Simulation summary

| crystal | space group | theory | incompressibility [GPa] |
|---|---|---|---|
| Ag3TaSSe3 | R3m | GGA-PBEsol | 26 |
| Rb₂SeCl₆ | Fm3̄m | r²SCAN | 15 |